First-principles data

r2SCAN predicts that the (0 0 1) surface plane of monoclinic PbIn16Se7S16 (C2) (remark: may be polar) has a surface energy of 0.40 J/m2.
r2SCAN predicts that hexagonal BaPtGa (P-6m2) has a volume of 26.7 Å³/atom.
r²SCAN+rVV10 predicts that rhombohedral Sc2NCl2 (R-3m) has an energy above competing phases of 121 meV/atom, a cohesive energy of 5.39 eV/atom and a states at Fermi level of 0.32 per eV per atom.
LDA predicts that tetragonal Ce4NiSb4 (I-42m) has a formation energy of -0.89 eV/atom.
r²SCAN+rVV10 predicts that lithium niobate-type MgGeO3 (remark: or more) has an electrons' distance to the next band at their edge of 5.00 eV.
HSE06 gives CaTi2O5 (Pnma) a computed band gap of 5.35 eV.
r2SCAN predicts that tetragonal VCr4 (I4/m) has a computed band gap of 0.00 eV.
G0W0 from r²SCAN predicts that orthorhombic HgAlPSe (Pca2_1) (start: r²SCAN) has a least direct gap by G0W0 from r2SCAN of 2.30 eV and an excess of the least direct gap over the band gap by G0W0 from r2SCAN of 0.00 eV.